an O vacancy with added N near the interface of amorphous Al2O3 on amorphous InGa3Zn2O8, 2.6 Å into the amorphous InGa3Zn2O8 from interface 1 | HSE (remark: one site in one model; includes a wider rearrangement of the stack; a lower structure may be missing; its depth differs with its charge; not checked against measurements) | binding energy (positive if bound) relative to a free N atom (charge +2 before and after) 2.67 eV | binding energy (positive if bound) relative to a free N atom (Fermi level at the VBM of amorphous InGa3Zn2O8) 2.67 eV
O-vacancy–N complex near the interface of non-crystalline Al2O3 on ZnO(11-20), 0.5 Å into the amorphous Al2O3 from interface 1 | r²SCAN (remark: one site in one model; not checked against measurements) | binding energy (positive if bound) relative to a free N atom (charge 0 before and after) 5.94 eV